Computed values

| crystal | symmetry | theory | result |
|---|---|---|---|
| Co1 Rh1 Ta1 | P63/mmc | r2SCAN meta-GGA | lattice parameter along the a axis 4.230 Å; c-axis lattice parameter 5.286 Å; density ρ 13.90 g cm⁻³; average nearest-neighbor distance ⟨dNN⟩ 2.509 Å |
| Ag2 Mg1 S4 Si1 | Pmn21 | AM05 | hole conductivity effective mass (directional harmonic mean) 1.010 m₀ |